r2SCAN meta-GGA predicts that ZB ZnO containing 8.33% lithium and 8.33% gallium (cation basis) (fully relaxed, single Zn40Li4Ga4O48 SQS) (remark: not checked against measurements) has an energy difference from the wurtzite phase, E − E_wurtzite of 1.2 meV per formula unit.
DFT-LDA predicts that halite-type AlN with boron replacing 16.7% of the host cations (fully relaxed, single Al40B8N48 SQS) (remark: the same calculation in r2SCAN+rVV10 missed its lab check) has an energy difference from the wurtzite phase, E − E_wurtzite of 366.2 meV per formula unit.